Computed values

YbAl₃(BO₃)₄ [R32, no. 155] (temp. 300 K) was studied in r²SCAN, where its lattice thermal conductivity (κ_l) along [100] equals 5.4 W/mK, its lattice thermal conductivity κ_l in the b direction equals 5.4 W/mK and its lattice thermal conductivity along the c axis equals 6.6 W/mK. Within r2SCAN+rVV10, AlSiS [R3̄m, no. 166] (temp. 300 K) is found to have an ω at 50% κ_ph accumulation of 100 cm⁻¹ and an ω at 90% κ_ph accumulation of 188 cm⁻¹.